Calculated properties

With RPBE ΔSCF on r²SCAN+rVV10 geometries, we obtain for a surface W atom (bonded to H and 10 W, and to C of the adsorbate; level with the adsorbate-free surface's top heavy atom) beside reacted SiMe3(NHSiMe3) (split into C5H16NSi2 (on W) and CH3 (on W)) on clean W(110) surface (areal coverage of 0.88 per square nanometer) (remark: its lab check passed, but had no case like this; other products may be lower) a W 4f7/2 binding energy (referenced to the Fermi level, calibrated to one measured line) of 31.22 eV and a W 4f7/2 chemical shift referenced to the substrate's own W 4f7/2 line of -0.17 eV.